Compound	Symmetry	System	Functional	Remark	me* [m_e]
orthorhombic CS₂ (carbon disulfide)	Pnma, No. 62	-	rVV10	doubtful	1.30
trigonal WSSe	P3m1, No. 156	-	rev-vdW-DF2	-	0.44
C5FeS5	C2/c	at 2 GPa	r2SCAN+rVV10	doubtful: two programs disagree under rVV10	3.69
Zn3PbTe4	P-43m	-	EV93	doubtful: the gap is so narrow that the bands may be inverted	0.17